Sm2Si2O7 (space group P21/c), wavelength: 193, thickness: 2000, diameter: 50, bias: 3, gap: HSE06, bands: semilocal, electron mobility: 19 by a photodiode's simulation (drift-diffusion from r2SCAN and HSE06, with an input set by hand) (remark: with an input set by hand) -> quantum efficiency at 193 nm 0.00 %, bandwidth-efficiency product 0.00 GHz
orthorhombic LaO$_3$Y by a photodiode's simulation (drift-diffusion, with HSE06's gap and AMSET on r2SCAN's bands) -> quantum efficiency at 193 nm 87 %
Li$_2$O$_3$Si (space group #36), wavelength: 193, thickness: 2000, diameter: 50, bias: 3, gap: HSE06, bands: semilocal, hole mobility: 1 by a photodiode's simulation (drift-diffusion from r2SCAN and HSE06, with an input set by hand) (remark: with an input set by hand) -> quantum efficiency at 193 nm 0.00 %, bandwidth-efficiency product 0.00 GHz
zircon-type AsO$_4$Sc (space group #141), wavelength: 193, thickness: 1000, diameter: 30, bias: 2, gap: G0W0, bands: semilocal by a photodiode's simulation (drift-diffusion, with G0W0's gap and AMSET on r2SCAN's bands) -> quantum efficiency at 193 nm 0.00 %, bandwidth-efficiency product 0.00 GHz
thortveitite-type O$_7$Sc$_2$Si$_2$, wavelength: 193, thickness: 2000, diameter: 50, bias: 3, gap: HSE06, bands: semilocal, electron mobility: 41 by a photodiode's simulation (drift-diffusion from r2SCAN and HSE06, with an input set by hand) (remark: with an input set by hand) -> quantum efficiency at 193 nm 0.00 %, bandwidth-efficiency product 0.00 GHz